[DFT (PBEsol)] Ti substituting for Si at the coincidence interface of tetragonal MoSi2(110) with Si-terminated 3C-SiC(111), one solute atom per 0.71 nm², matched at 4:9 surface cells, rotated by 0.1°, SiC strained by -2% and -2.3% (remark: the same calculation in r2SCAN missed its lab check; an idealized interface, with no sites tried inside the SiC; includes a transfer of charge that parted faces wouldn't have): Rice-Wang change in the work of separation per solute atom (negative if embrittling) (solute on the SiC fracture surface) = 2.19 eV